According to HSEsol, ScAl3 (space group R-3m) has an electronic DOS in a window of about ±0.4 eV centered on the Fermi energy of 0.268 states/eV per atom.

According to vdW-DF3-opt2, La$_6$Al$_3$ZnCd$_2$ (space group #65) has an electronic DOS in a window of about ±0.4 eV centered on the Fermi energy of 0.820 states/eV per atom.